Computed values

According to SevenNet-l3i5 (machine-learned potential), MgOSc3 (space group Pm-3m) has a heat of formation of -1.35 eV/atom.
At the r²SCAN+D3(BJ) level, In3Pd2 (space group P-3m1) shows a calculated bandgap energy of 0.00 eV.
According to GGA-PBEsol, cubic perovskite CsYbCl3 (space group Pm-3m) (remark: without LO-TO splitting) has an ω_max(Γ) of 242 1/cm.
According to LDA, Br6CaNa2Pb (space group R3) (remark: doubtful: it includes the strain energy of another functional's geometry) has a heat of formation of -1.73 eV/atom.
According to LDA+SOC, Co2FeNPd (space group P4/mmm) (+2.25% shear strain between [110] and [001]) has a calculated bandgap energy of 0.00 eV.
At the r²SCAN+SOC level, 1T-PtTe2 (+1% uniaxial strain along [11-20]) shows an electronic density of states near the Fermi level (within about 0.2 eV) of 0.392 states/eV per atom, an average v_F of 4.864 10⁵ m/s, a strain energy of 0.888 meV per atom and a uniaxial normal stress (compression negative) of 1.052 GPa.
At the LDA level, GaPt2V (space group Fm-3m) (on the lattice of VNi2Ga) shows an electronic density of states near the Fermi level (within about 0.2 eV) of 1.039 states/eV per atom, an average v_F of 3.319 10⁵ m/s and a highest spin magnetic moment among all atomic sites of 0.000 Bohr magnetons.
According to r²SCAN+rVV10, TiZn4Zr (space group F-43m) has a volume of 15.5 Å³ per atom.
At the HSE level, Heusler AlCo2Ta (-2.25% uniaxial strain along [110], other dimensions held) shows a calculated bandgap energy of 0.00 eV.
According to HISS+SOC, TiTaPd2Si2 (space group Amm2) (on the lattice of TiTaNi2Si2) has an electronic density of states near the Fermi level (within about 0.2 eV) of 0.384 states/eV per atom.
According to GGA-PBEsol, S2Sc2Te (space group Immm) (+4.5% biaxial strain in the (100) plane, other dimensions held) has a strain energy of 35.74 meV per atom and an average in-plane normal stress (+ tensile, − compressive) of 4.988 GPa.
According to HSE, Ag2BaCaSn2 (space group Imm2) has a Debye temperature derived from elastic moduli of 220.7 K.
According to PET-MAD-S 1.6+D3(BJ) (machine-learned potential), CsF6GaSn (space group P1) has a Hill shear modulus of 13.13 GPa, a modulus of elasticity (Hill average) of 33.23 GPa, a Poisson's ratio (Voigt–Reuss–Hill average) of 0.266, a longitudinal wave velocity of the polycrystalline aggregate of 3.007 km s⁻¹, a transverse elastic wave velocity in the polycrystal of 1.699 km s⁻¹ and a Debye temperature derived from elastic moduli of 216.0 K.
According to HSE, GaHfPt2 (space group P6_3/mmc) (remark: without LO-TO splitting) has an ω_max(Γ) of 226 1/cm.
According to r²SCAN+rVV10, Bi2CuF8 (space group C2/m) (remark: doubtful) has an electron effective mass of 3.09 mₑ.
At the HISS level, Cr2MnO6Sn (space group R3) shows a calculated bandgap energy of 4.53 eV.
According to HSE, MnPb2 (space group I4/mcm) (+4.5% shear strain between [110] and [001]) has an electronic density of states near the Fermi level (within about 0.2 eV) of 0.448 states/eV per atom, a highest spin magnetic moment among all atomic sites of 4.535 Bohr magnetons, a strain energy of 3.337 meV per atom and a shearing stress of 0.873 GPa.
At the DD-PBE0 level, BaMgTe3Zn (space group Cmcm) shows a calculated bandgap energy of 1.00 eV.
According to GGA-PBEsol, Ti3AuN (space group Pm-3m) (+3% biaxial strain in the (001) plane) (remark: without LO-TO splitting) has an ω_max(Γ) of 709 1/cm.
According to HSE12s+SOC, Nb5Hf (space group C2/m) has an electronic density of states near the Fermi level (within about 0.2 eV) of 1.174 states/eV per atom.
According to HISS, MnO3Si (space group R-3) (-0.8% biaxial strain in the (0001) plane) has a calculated bandgap energy of 6.64 eV.
According to HSE, SrCdZn2Si2 (space group P-3m1) has a bulk modulus K of 58 GPa.
At the HSE level, Mg2Hg3S5 (space group R-3m) shows a volume of 19.6 Å³ per atom.
According to r²SCAN, AlAs2Ga (space group P2/m) (on the lattice of GaAlP2) has a calculated E_g^dir of 0.277 eV.